DFT results

Formula	Symmetry	System	Method	Result
scandium orthoniobate (ScNbO4)	C2/m, #12	Al incorporated on the Sc sublattice, substituted fraction x = 1/6	HSE06	a-axis lattice constant 12.71 Å; b-axis lattice constant 3.868 Å; c lattice constant 6.780 Å; doped-site bond distance d_avg, averaged over the 6 nearest neighbours 1.956 Å; change in average atomic volume -2.387 %
K2TlBr3	Immm	(010) surface, 9.8 Å film	SCAN+rVV10	ionisation energy 5.93 eV
indium mercury telluride In4HgTe3	P2/c, #13	neutral missing In atom (next to 2 Hg and 4 Te), 32 atoms per supercell	PBEsol	electronic DOS in a window of about ±0.4 eV centered on the Fermi energy 0.369 states/eV per atom
IrRh2Pt intermetallic	R-3m, #166	(11-20) surface plane, 4.1 Å thick film	PBEsol	electronic DOS in a window of about ±0.2 eV centered on the Fermi energy 2.353 states/eV per atom
zirconium copper telluride Zr2CuTe4	I41/amd, #141	Zn incorporated on the Cu sublattice, substituted fraction x = 1/4	SG4	electronic DOS in a window of about ±0.4 eV centered on the Fermi energy 0.478 states/eV per atom
ordered Rb0.5K0.5ZnP	P-3m1, #164	(11-20) surface plane, 6.1 Å thick film	PBEsol	ionisation energy 3.90 eV
In3GaAl2As6	Cm	Pb substituting for In (site 2 of 3), 1 in 9	r²SCAN	a-axis lattice constant 13.91 Å; b-axis lattice constant 4.166 Å; c lattice constant 11.85 Å; doped-site bond distance d_avg, averaged over the 4 nearest neighbours 2.775 Å; change in average atomic volume 1.317 %
Pb2Ti3O8	C2/m	-	r²SCAN+rVV10	average volume per atom 13.6 Å³ per atom